{"compound": "cubic AgSc5Te8", "space_group": "F-43m, cubic", "method": "r²SCAN+rVV10", "m*_DOS (electrons) [m₀]": 0.66, "conduction-band effective DOS at 300 K [cm⁻³]": 1.4e+19, "energy offset of the second conduction band from the first [eV]": 0.06, "hole effective mass [m₀]": 0.97, "hole density-of-states effective mass [m₀]": 2.3, "effective density of states for holes at T = 300 K [cm⁻³]": 8.6e+19}
{"compound": "hexagonal Ca3IrN3", "space_group": "P6_3/m, hexagonal", "method": "r2SCAN", "free-carrier plasma frequency [eV]": 1.58, "r.m.s. Fermi speed [×10⁵ m/s]": 1.85, "ρλ [×10⁻¹⁶ Ω m²]": 37.3, "minimum unscreened plasma frequency [eV]": 1.13, "largest intraband plasma frequency [eV]": 2.24, "ρλ product along the best axis [×10⁻¹⁶ Ω m²]": 18.9}
{"compound": "orthorhombic MnTeO4", "space_group": "Cmmm, orthorhombic", "method": "HSE06", "highest Mn on-site moment magnitude within atom-centered spheres [μ_B]": 4.13}
{"compound": "hexagonal ThHg3", "space_group": "P6_3/mmc, hexagonal", "method": "r2SCAN", "remark": "metallic, and in good metals electrons carry most of the heat", "Pugh's ductility index (B/G)": 3.92, "longitudinal sound velocity [km s⁻¹]": 2.80, "transverse acoustic velocity [km s⁻¹]": 1.22, "average sound velocity [km s⁻¹]": 1.38, "θD [K]": 141, "κ_min [W m-1 K-1]": 0.34}
{"compound": "orthorhombic NiIrO4", "space_group": "Cmmm, orthorhombic", "method": "r²SCAN+U", "single-crystal elastic constant C11 [GPa]": 428, "single-crystal elastic constant C12 [GPa]": 50.1, "single-crystal elastic constant C13 [GPa]": 111, "single-crystal elastic constant C22 [GPa]": 295, "single-crystal elastic constant C23 [GPa]": 141, "single-crystal elastic constant C33 [GPa]": 442}
{"compound": "triclinic Ni4RhPt7", "space_group": "P-1, triclinic", "method": "r2SCAN", "electronic density of states N(EF) with SO coupling [per eV per atom]": 0.94, "cohesive energy including spin-orbit coupling [eV/atom]": 5.03}
{"compound": "orthorhombic ZrMnAs", "space_group": "Pnma, orthorhombic", "method": "r2SCAN", "Zr 4d partial density of states at the Fermi level per eV per Zr atom": 0.83, "Mn 3d partial density of states at the Fermi level per eV per Mn atom": 0.76, "As 4s partial density of states at the Fermi level per eV per As atom": 0.008, "As 4p partial density of states at the Fermi level per eV per As atom": 0.072}
{"compound": "monoclinic Ba3Np2PuO9", "space_group": "C2/m, monoclinic", "method": "r²SCAN shifted to the HSE06 gap", "refractive index at 589 nm for light polarized along b": 2.05, "n (λ = 589 nm, E at 27° to c)": 2.07, "index of refraction at 589 nm along a principal axis tilted 27° from a": 2.13}